1. LaHfSbO6 [P312, No. 149], (11-20) facet, 5.4 Å thin film: HSEsol E_vac − E_CBM 3.6 eV
2. Mg2MnGaN4 [Pmn2_1, No. 31], (110) facet, 8.5 Å thin film: SCAN E_vac − E_CBM 3.1 eV